Calculated properties

| crystal | symmetry | system | theory | work function [eV] |
|---|---|---|---|---|
| Cu6Th5 | Cmmm | (101) surface plane | r2SCAN meta-GGA | 3.44 |
| Ga2PdY | Cmcm | (041) surface plane | r2SCAN+rVV10 | 3.89 |
| Ta5Nb2 | I4/mmm | (107) surface | r2SCAN meta-GGA | 4.77 |
| W3Ta5 | P4/mmm | (103) surface plane | r2SCAN+rVV10 | 4.63 |